{"compound": "InGaZnO4 in a low-density amorphous state at 5.24 g/cm³", "system": "Zn atom (bonded to 4 O at 1.88 to 2.17 Å), sample 5, generated by quenching, no defect introduced", "method": "LAK on r2SCAN geometries", "remark": "such values missed their lab check; a learned potential made the glass", "⁶⁷Zn quadrupole coupling constant (C_Q) [MHz]": -31.0}